Q: What does PET-MAD-S 1.6 (machine-learned potential) give for Si_Ge[0] (site 8 of 8) in Ge8Si3Sn (Pm) (24 atoms per supercell, pure elements as reference)?
A: The energy of formation is 0.02 eV.

Task: estimate the HSE06 result for Ga_Pd in MoSi2-type PdTi2 (substituted fraction x = 1/9).
Answer: near-Fermi-level density of states (DOS, window half-width ≈ 0.4 eV) 0.497 states/eV per atom

Task: estimate the PET-OMAD-S (machine-learned potential) result for La2Lu2SSeTe2 (P2/m).
Answer: aggregate shear-wave velocity VS 1.613 km s⁻¹ and θD from the mean sound velocity 180.6 K

Task: estimate the r²SCAN+SOC result for In3Pt12Zr (P4/mmm).
Answer: near-Fermi-level density of states (DOS, window half-width ≈ 0.4 eV) 0.560 states/eV per atom